DFT results

According to r2SCAN with half a core hole, a hydroxyl's O at interstitial H (charge +1) in non-crystalline InGaZnO4 (remark: such values missed their lab check; a learned potential made the glass; some sites aren't minima in HSE06; some sites include a lasting rearrangement of the glass) has a shift of the onset of the O K-edge absorption (relative to the same atom without the defect, mean over the 4 sites where it's bonded to 1 Ga and 1 Zn) of 1.93 eV, a shift of the onset of the O K-edge absorption (relative to the same atom without the defect, mean over the 7 sites where it's bonded to 1 Ga and 2 Zn) of 2.22 eV, a shift of the onset of the O K-edge absorption (relative to the same atom without the defect, mean over the 6 sites where it's bonded to 2 In and 1 Ga) of 2.09 eV, a shift of the onset of the O K-edge absorption (relative to the same atom without the defect, mean over the 4 sites where it's bonded to 2 In and 1 Zn) of 1.96 eV, a shift of the onset of the O K-edge absorption (relative to the same atom without the defect, mean over the 3 sites where it's bonded to 3 In) of 2.35 eV and a shift of the onset of the O K-edge absorption (relative to the same atom without the defect, mean over the 8 sites where it's bonded to 1 In and 1 Ga) of 1.94 eV.